Calculated properties

| compound | system | theory | remark | result |
|---|---|---|---|---|
| Co dopant at a twin boundary on the (21-31) plane of hcp ruthenium | substitutional at Ru site, 3.21 solute atoms/nm² | DFT-r2SCAN | - | closest Co-Ru approach 2.29 Å; Bader charge of the Co solute 0.15 e; increase in normal expansion over the pure, solute-free grain boundary -0.08 Å |
| RhAl(110)/w-ZnO(0001)/RhAl(110) heterostructure under short-circuit boundary conditions | 8 cation planes in the film, lattice mismatch taken up by straining the CsCl-type RhAl, sharp-interface monodomain model | PBEsol on r2SCAN+rVV10 geometries | the same calculation in r2SCAN+rVV10 missed its lab check; the electrode is strained by up to 6.0%; carriers spilled into the film in r2SCAN+rVV10, so barriers and fields reflect a pinned band edge, not the interface; includes any change in the interface's bonding | Φ$_{n}$(P away from electrode) − Φ$_{n}$(P toward electrode) -1.01 eV |
| BH$_{3}$(ads) on B-precovered Ir(211) with an B areal density of 3.7 × 10^14 cm⁻² | supercell area of 1.09 nm² | rev-vdW-DF2 | a bond is so stretched that an adsorbate may be little more than its pieces; an adsorbed state may be short-lived | shortest B-Ir distance (adsorbate B, surface Ir) 2.18 Å; shortest H-Ir distance (adsorbate H, surface Ir) 1.66 Å; intra-adsorbate B–H bond length 1.20 Å |
| gaseous GeCl2(thf) | name: dichloro(tetrahydrofuran)germanium | binary-encounter-Bethe (BEB) theory on G0W0 levels//ωB97X-D3(BJ) | not checked against measurements | total ionisation cross section σ$_{ion}$ for 10 eV electrons 0.141 Å²; total ionisation cross section σ$_{ion}$ for 12 eV electrons 1.03 Å²; total ionisation cross section σ$_{ion}$ for 15 eV electrons 3.84 Å²; total ionisation cross section σ$_{ion}$ for 20 eV electrons 9.01 Å²; total ionisation cross section σ$_{ion}$ for 30 eV electrons 16.4 Å²; total ionisation cross section σ$_{ion}$ for 50 eV electrons 22.2 Å² |
| a single Ge adatom on bare AlN(10-10) | - | r2SCAN+rVV10 | - | shortest distance to an N atom at the most stable adsorption site 2.20 Å; adsorption height at the most stable site, measured from the clean surface's topmost atom 1.63 Å; Bader charge at the lowest-energy site 0.09 e; unsigned Hirshfeld spin moment of the adatom in its ground-state adsorption site 0.00 Bohr magnetons |
| erbium-doped ZrO$_{2}$ in the polar Pca2_1 phase, Er on 6.25% of cation sites with compensating V_O on 1.56% of O sites | (111) thin film, in-plane biaxial strain 0%, one Zr$_{30}$Er$_{2}$O$_{63}$ quasirandom supercell, homogeneous ferroelectric switching along the Pbcm path in which O²⁻ penetrates the cation planes | r2SCAN+rVV10 | - | average anion displacement during polarization switching, measured against the cations 0.718 Å; effective charge per anion over the polarisation reversal path -2.01 e |
| clean GaAs(110) surface | C atom (bonded to 3 H and N; one of 6 alike) of intact adsorbed SiH(NMe2)3, surface coverage 0.74 nm⁻² | r2SCAN ΔSCF on r2SCAN+rVV10 geometries | not checked against measurements | shift in carbon 1s binding energy from that of carbon bonded to 3 H and N in tris(dimethylamino)silane vapour 0.06 eV; C 1s core-level shift in the initial-state approximation, referenced to C bonded to 3 H and N in gaseous HSi(NMe2)3 1.19 eV; ΔE$_{FS}$(C 1s) relative to C bonded to 3 H and N in gaseous SiH(NMe2)3 -1.13 eV |
| cubic BN (F-43m) with C on 1.56% of the N sites (1.3×10²¹ cm⁻³) | periodic array of neutral dopants, at the undoped r2SCAN lattice, site symmetry 3m, no spin-orbit coupling | TASK on r2SCAN geometries | not checked against measurements; another form is close in energy, and other methods may prefer it; one dopant per cell can't show mixed charge states | number of free carriers each dopant contributes to the host bands 0.00 |